{"formula": "CSnY2", "sg": "P6_3/mmc, #194", "case": "under uniaxial strain of -3.6% in the [11-20] direction", "xc": "TM", "electronic density of states near the Fermi level (within about 0.2 eV) [states/eV per atom]": 0.377}
{"formula": "MnCo4Pd", "sg": "P2/m", "xc": "N12", "electronic density of states near the Fermi level (within about 0.2 eV) [states/eV per atom]": 0.969, "spin polarisation near the Fermi level [%]": -60.27, "largest local spin magnetic moment μ_spin [Bohr magnetons]": 3.288}
{"formula": "Mn2NbTi", "sg": "P4/mmm, #123", "xc": "DFT-r2SCAN", "remark": "doubtful", "electronic density of states near the Fermi level (within about 0.2 eV) [states/eV per atom]": 0.858, "average Fermi velocity [10⁵ m/s]": 3.715, "spin polarisation near the Fermi level [%]": -31.31, "largest local spin magnetic moment μ_spin [Bohr magnetons]": 2.047}
{"formula": "Nb5O2", "sg": "I4/mmm, #139", "xc": "rVV10", "electronic density of states near the Fermi level (within about 0.2 eV) [states/eV per atom]": 0.670, "Hill shear modulus [GPa]": 64.85, "Young's modulus (Voigt–Reuss–Hill average) [GPa]": 175.8, "second-order elastic constant C11 [GPa]": 290.3, "second-order elastic constant C12 [GPa]": 193.5, "second-order elastic constant C13 [GPa]": 127.0}
{"formula": "AgBr6CuIr", "sg": "R3, #146", "case": "ε_biax = -2.4% in the (0001) plane", "xc": "rVV10", "electronic density of states near the Fermi level (within about 0.2 eV) [states/eV per atom]": 0.866, "strain energy per atom [meV per atom]": 6.880, "half-trace of the in-plane stress tensor (compression negative) [GPa]": -1.829}
{"formula": "CoNi2Si4W2", "sg": "P3m1, #156", "xc": "DFT-PBEsol", "electronic density of states near the Fermi level (within about 0.2 eV) [states/eV per atom]": 0.323, "Hill shear modulus [GPa]": 75.87, "Young's modulus (Voigt–Reuss–Hill average) [GPa]": 202.1, "second-order elastic constant C11 [GPa]": 274.9, "second-order elastic constant C12 [GPa]": 164.9, "second-order elastic constant C13 [GPa]": 149.8}
{"formula": "BiNZr2", "sg": "P6_3/mmc, #194", "case": "with the lattice vectors of Zr2InN", "xc": "TM", "electronic density of states near the Fermi level (within about 0.2 eV) [states/eV per atom]": 0.524}
{"formula": "Ni3Sn4", "sg": "C2/m, #12", "case": "[001], [010] shear strain component = +4.5%", "xc": "DFT-PBEsol", "electronic density of states near the Fermi level (within about 0.2 eV) [states/eV per atom]": 0.403, "strain energy per atom [meV per atom]": 6.844, "shear stress σs [GPa]": 2.791}
{"formula": "CeV2", "sg": "P6/mmm, #191", "case": "with the lattice vectors of LuV2", "xc": "DFT-PBEsol", "electronic density of states near the Fermi level (within about 0.2 eV) [states/eV per atom]": 2.349, "average Fermi velocity [10⁵ m/s]": 1.970, "spin polarisation near the Fermi level [%]": 10.45, "largest local spin magnetic moment μ_spin [Bohr magnetons]": 0.272}
{"formula": "Al5SiSr4", "sg": "Amm2, #38", "xc": "DFT-r2SCAN", "electronic density of states near the Fermi level (within about 0.2 eV) [states/eV per atom]": 0.451, "Hill shear modulus [GPa]": 27.43, "Young's modulus (Voigt–Reuss–Hill average) [GPa]": 66.55, "Poisson's ratio (Voigt–Reuss–Hill average)": 0.213, "vL (polycrystal) [km s⁻¹]": 5.092, "S-wave velocity of the polycrystalline material [km s⁻¹]": 3.075}
{"formula": "In2La", "sg": "P6/mmm, #191", "xc": "r2SCAN+SOC", "electronic density of states near the Fermi level (within about 0.2 eV) [states/eV per atom]": 0.552}
{"formula": "Hf3SiC", "sg": "Cmcm", "xc": "DFT-r2SCAN", "electronic density of states near the Fermi level (within about 0.2 eV) [states/eV per atom]": 0.471}
{"formula": "Te2V", "sg": "R3m, #160", "case": "at 0.5 GPa", "xc": "DFT (LDA)", "remark": "doubtful: differences from other cells or methods may come from unequal k-meshes, smearings or other settings", "electronic density of states near the Fermi level (within about 0.2 eV) [states/eV per atom]": 0.799, "spin polarisation near the Fermi level [%]": -22.23, "largest local spin magnetic moment μ_spin [Bohr magnetons]": 0.556}
{"formula": "GeIr2PY", "sg": "I4mm, #107", "xc": "r2SCAN+rVV10", "electronic density of states near the Fermi level (within about 0.2 eV) [states/eV per atom]": 0.331}
{"formula": "TiAl7", "sg": "Fm-3m", "xc": "DFT-PBEsol", "electronic density of states near the Fermi level (within about 0.2 eV) [states/eV per atom]": 0.655, "second-order elastic constant C11 [GPa]": 139.0, "second-order elastic constant C12 [GPa]": 73.70}
{"formula": "As3Ba", "sg": "C2/m, #12", "case": "under uniaxial strain of -1% in the [001] direction", "xc": "DFT-r2SCAN", "electronic density of states near the Fermi level (within about 0.2 eV) [states/eV per atom]": 0.053, "strain energy per atom [meV per atom]": 0.480, "uniaxial stress σ (positive in tension) [GPa]": -0.516}
{"formula": "PbNbS3", "sg": "Pm-3m", "xc": "rMS-RPBEl", "electronic density of states near the Fermi level (within about 0.2 eV) [states/eV per atom]": 0.378}
{"formula": "Co3NiSi4Zr2", "sg": "P-4m2, #115", "xc": "DFT-r2SCAN", "electronic density of states near the Fermi level (within about 0.2 eV) [states/eV per atom]": 0.414, "spin polarisation near the Fermi level [%]": 6.33, "largest local spin magnetic moment μ_spin [Bohr magnetons]": 0.997}
{"formula": "CuO2Zn", "sg": "P3m1, #156", "case": "under uniaxial strain of -1% in the [1-100] direction", "xc": "DFT-PBEsol", "electronic density of states near the Fermi level (within about 0.2 eV) [states/eV per atom]": 0.660, "average Fermi velocity [10⁵ m/s]": 2.207, "strain energy per atom [meV per atom]": 0.428}
{"formula": "Fe4GaV3", "sg": "Pmmm, #47", "xc": "DFT-r2SCAN", "remark": "doubtful", "electronic density of states near the Fermi level (within about 0.2 eV) [states/eV per atom]": 0.840, "spin polarisation near the Fermi level [%]": -5.64, "largest local spin magnetic moment μ_spin [Bohr magnetons]": 2.509, "element-resolved orbital moment for the most magnetic element [Bohr magnetons]": 0.057}
{"formula": "F6HgV", "sg": "R-3, #148", "xc": "DFT (LDA)", "electronic density of states near the Fermi level (within about 0.2 eV) [states/eV per atom]": 0.810, "spin polarisation near the Fermi level [%]": 99.89, "largest local spin magnetic moment μ_spin [Bohr magnetons]": 0.880}
{"formula": "Ir7Ni2Rh", "sg": "P3m1, #156", "case": "under uniaxial strain of +3% in the [0001] direction", "xc": "DFT-r2SCAN", "remark": "doubtful: the average over energy may be far from the value at the Fermi level itself, and can even change the other way", "electronic density of states near the Fermi level (within about 0.2 eV) [states/eV per atom]": 1.416}
{"formula": "Au3Ta", "sg": "Pmmn, #59", "xc": "DFT-PBEsol", "electronic density of states near the Fermi level (within about 0.2 eV) [states/eV per atom]": 0.327, "Hill shear modulus [GPa]": 68.31, "Young's modulus (Voigt–Reuss–Hill average) [GPa]": 184.6, "Poisson's ratio (Voigt–Reuss–Hill average)": 0.351, "vL (polycrystal) [km s⁻¹]": 3.961, "S-wave velocity of the polycrystalline material [km s⁻¹]": 1.898}
{"formula": "AlSc2Zn", "sg": "P4/mmm, #123", "xc": "DFT-HSE06", "electronic density of states near the Fermi level (within about 0.2 eV) [states/eV per atom]": 0.391, "average Fermi velocity [10⁵ m/s]": 4.517, "Hill shear modulus [GPa]": 53.15, "Young's modulus (Voigt–Reuss–Hill average) [GPa]": 130.7, "Poisson's ratio (Voigt–Reuss–Hill average)": 0.230, "vL (polycrystal) [km s⁻¹]": 6.169}
{"formula": "O4TaTi", "sg": "I-4m2, #119", "xc": "DFT-r2SCAN", "electronic density of states near the Fermi level (within about 0.2 eV) [states/eV per atom]": 0.380, "spin polarisation near the Fermi level [%]": 82.41, "largest local spin magnetic moment μ_spin [Bohr magnetons]": 0.682}
{"formula": "LuPt2Ni", "sg": "P4/mmm", "xc": "PBEsol+SOC", "electronic density of states near the Fermi level (within about 0.2 eV) [states/eV per atom]": 0.791, "largest local spin magnetic moment μ_spin [Bohr magnetons]": 0.300, "maximum absolute site-resolved orbital moment m_orb [Bohr magnetons]": 0.020}
{"formula": "InMg2Y3", "sg": "P-3m1, #164", "xc": "DFT-HSE06", "electronic density of states near the Fermi level (within about 0.2 eV) [states/eV per atom]": 0.611}
{"formula": "PbHgZnTe3", "sg": "I4mm", "case": "at 4 GPa", "xc": "DFT-r2SCAN", "electronic density of states near the Fermi level (within about 0.2 eV) [states/eV per atom]": 0.421}
{"formula": "Mn3Ni5", "sg": "I4/mmm, #139", "xc": "PBEsol+SOC", "electronic density of states near the Fermi level (within about 0.2 eV) [states/eV per atom]": 0.998, "largest local spin magnetic moment μ_spin [Bohr magnetons]": 3.413, "maximum absolute site-resolved orbital moment m_orb [Bohr magnetons]": 0.039}
{"formula": "Mn5CoNi", "sg": "R3m", "case": "+1% biaxial strain in the (0001) plane", "xc": "DFT-HSE06", "electronic density of states near the Fermi level (within about 0.2 eV) [states/eV per atom]": 0.776, "strain energy per atom [meV per atom]": 3.789, "half-trace of the in-plane stress tensor (compression negative) [GPa]": 6.224}
{"formula": "Ta2Os", "sg": "P-3m1", "xc": "OFR2", "electronic density of states near the Fermi level (within about 0.2 eV) [states/eV per atom]": 0.616, "average Fermi velocity [10⁵ m/s]": 5.363}
{"formula": "Cl4KOOs", "sg": "C2/m, #12", "case": "under uniaxial strain of +1.6% in the [010] direction", "xc": "DFT (LDA)", "electronic density of states near the Fermi level (within about 0.2 eV) [states/eV per atom]": 0.922, "largest local spin magnetic moment μ_spin [Bohr magnetons]": 0.006}